When the (011) surface plane of ScMnFe in #74 (top layer Fe, then Sc) is calculated with DFT (r2SCAN), the E_vac − EF is 3.5 eV.